Simulation summary

According to SCAN+rVV10, a substitutional C impurity at the N site (C_N) (site 2 of 4) in Al₃Ga₅N₄P₄ (R3m, #160) (1 in every 12 substituted) (remark: doubtful: it includes the strain energy of another functional's geometry) has a substitution energy E_sub of 2.55 eV.
According to MACE-MPA-0 (machine-learned potential), neutral interstitial B (Bᵢ) in P₂Pt₂SrY (P3̄m1, #164) (relative to the pure elements, supercell of 24 atoms) has an E_form of 1.73 eV.
At the r²SCAN level, neutral Pt on the Hf site (Pt_Hf) in B33 HfPt (Cmcm, #63) (supercell of 24 atoms, under hafnium-rich conditions) shows an E_form of 4.36 eV.
At the r2SCAN+D3(BJ)-ATM level, Sr2ZrSnO6 (P21/c) shows a formation energy of -3.10 eV atom⁻¹.
According to BLYP, CoIr₂ (C2/m, #12) has a density of electronic states g(E) within roughly 0.2 eV on either side of the Fermi level of 1.210 states/eV per atom, a spin polarization P close to the Fermi level of -1.52 % and a maximum local spin moment of 1.484 μ_B.
At the r²SCAN level, CaCuLaTe₃ (P2₁/m, #11) shows a m_e* of 0.46 m0.
At the PET-OMat-S (machine-learned potential) level, CSi₆Sn(0 1 0) surface (Cm, #8) (5.5 Å thick layer) shows an E_surf of 0.98 J/m2.
At the rev-vdW-DF2 level, Hg₃Se₄Sn(1 1 0) surface (Pmn2₁, #31) (11.4 Å thick layer) (remark: doubtful: it includes the strain energy of another functional's geometry) shows an E_surf of 0.19 J/m2.